Calculated properties

According to r²SCAN+rVV10, Ca2PdAl (R3m) has a nearest neighbours (Pd–Al) of 2.47 Å, a nearest neighbours (Ca–Pd) of 3.16 Å and a nearest neighbours (Ca–Al) of 3.17 Å. According to r2SCAN, Hf2CoNi (Amm2) has a formation energy of -0.4 eV/atom.